Simulation summary

1. SrMgAg2In2 [P-3m1], +3% shear strain between [1-100] and [0001]: HSE06 lowest optical-branch frequency at the BZ center (negative for an imaginary mode) 46.28 cm-1
2. β-dimagnesium diphosphate [No. 12]: PBEsol ΔE<sub>f</sub> -2.65 eV per atom